DFT results

We ran DFT (PBE) on chalcopyrite MgSiN2 and found that its ρ is 3.093 g/cm3, its average nearest-neighbor distance is 1.849 Å, its cell length a is 4.623 Å, its cell parameter along the c axis is 8.077 Å and its smallest separation between any magnesium atom and another atom is 2.108 Å. In the lab, MgSiN2 (Pna21) shows a density of 3.12 g/cm³ (X-ray density, X-ray powder diffraction).
We ran DFT (PBE) on trigonal ordered Ge0.5Si0.5C (space group No. 156) and found that its ρ is 4.571 g/cm3, its average nearest-neighbor distance is 1.924 Å, its cell length a is 3.172 Å, its cell parameter along the c axis is 10.40 Å and its mean distance d_avg of the 4 nearest atoms from the Ge site is 1.969 Å.
When monoclinic GaYN2 (space group No. 8) is calculated with DFT (PBE), the ρ is 5.404 g/cm3, the average nearest-neighbor distance is 2.033 Å, the cell length a is 11.87 Å, the unit-cell parameter b is 3.473 Å, the cell parameter along the c axis is 5.777 Å and the conventional unit-cell parameter β is 105.6 degrees.
When Al3InP4 (space group P-43m) is calculated with DFT (PBE), the ρ is 3.004 g/cm3, the average nearest-neighbor distance is 2.414 Å, the cell length a is 5.612 Å and the mean distance d_avg of the 4 nearest atoms from the P site is 2.432 Å.
We ran DFT (PBE) on tetragonal Pb2TiNbO6 (space group No. 123) and found that its ρ is 8.287 g/cm3, its average nearest-neighbor distance is 2.178 Å, its cell length a is 5.685 Å, its cell parameter along the c axis is 4.038 Å and its mean distance d_avg of the 6 nearest atoms from the Nb site is 2.014 Å.
We ran DFT (PBE) on hexagonal TiMoN2 (space group No. 187) and found that its ρ is 7.286 g/cm3, its average nearest-neighbor distance is 2.145 Å, its cell length a is 2.893 Å, its cell parameter along the c axis is 5.404 Å and its mean distance d_avg of the 6 nearest atoms from the Ti site is 2.155 Å.
We ran DFT (PBE) on cubic NiRu3Si8 (space group No. 221) and found that its ρ is 5.484 g/cm3, its average nearest-neighbor distance is 2.364 Å, its cell length a is 5.621 Å and its mean distance d_avg of the 8 nearest atoms from the Ru site is 2.471 Å.
When monoclinic MgGeO2 (space group No. 8) is calculated with rev-vdW-DF2, the ρ is 4.408 g/cm3, the average nearest-neighbor distance is 1.960 Å, the cell length a is 4.515 Å, the unit-cell parameter b is 4.346 Å, the cell parameter along the c axis is 9.939 Å and the conventional unit-cell parameter β is 94.85 degrees.
When monoclinic ordered Sc0.6Ga0.4N (space group No. 12) is calculated with DFT (PBE), the ρ is 5.246 g/cm3, the average nearest-neighbor distance is 2.174 Å, the cell length a is 10.41 Å, the unit-cell parameter b is 3.142 Å, the cell parameter along the c axis is 7.630 Å and the conventional unit-cell parameter β is 119.1 degrees.
We ran DFT (PBEsol) on monoclinic AuCo4Al5 (space group No. 8) and found that its ρ is 7.112 g/cm3, its average nearest-neighbor distance is 2.407 Å, its cell length a is 11.85 Å, its unit-cell parameter b is 3.983 Å, its cell parameter along the c axis is 6.688 Å and its conventional unit-cell parameter β is 122.9 degrees.
We ran DFT (PBEsol) on Sr2RuNbO6 (space group P4/mmm) and found that its ρ is 6.205 g/cm3, its average nearest-neighbor distance is 2.112 Å, its cell length a is 3.978 Å, its cell parameter along the c axis is 7.866 Å and its mean distance d_avg of the 6 nearest atoms from the Ru site is 1.991 Å.
When orthorhombic ordered GaP0.25As0.75 (space group No. 38) is calculated with DFT (PBEsol), the ρ is 5.044 g/cm3, the average nearest-neighbor distance is 2.405 Å, the cell length a is 3.966 Å, the unit-cell parameter b is 7.927 Å, the cell parameter along the c axis is 11.20 Å and the mean distance d_avg of the 4 nearest atoms from the Ga site is 2.427 Å.
We ran DFT (PBEsol) on tetragonal Hg2Cd2O3S (space group No. 123) and found that its ρ is 9.481 g/cm3, its average nearest-neighbor distance is 2.309 Å, its cell length a is 3.556 Å, its cell parameter along the c axis is 9.779 Å and its mean distance d_avg of the 6 nearest atoms from the Hg site is 2.491 Å.
We ran DFT (PBEsol) on trigonal ordered Sn1.5Ge0.5C (space group No. 156) and found that its ρ is 6.428 g/cm3, its average nearest-neighbor distance is 2.262 Å, its cell length a is 3.733 Å, its cell parameter along the c axis is 9.691 Å and its mean radius of the first coordination shell around the tin site is 2.239 Å.
When InI (space group Fm-3m) is calculated with r2SCAN meta-GGA, the ρ is 4.729 g/cm3, the average nearest-neighbor distance is 3.488 Å, the cell length a is 6.976 Å and the smallest separation between any indium atom and another atom is 3.488 Å. In the lab, InI (Cmcm) shows a density of 5310 kg/m³.
We ran DFT (PBEsol) on orthorhombic ordered Ta0.5Nb0.5N (space group No. 43) and found that its ρ is 11.78 g/cm3, its average nearest-neighbor distance is 2.208 Å, its cell length a is 5.858 Å, its unit-cell parameter b is 11.45 Å and its cell parameter along the c axis is 10.15 Å.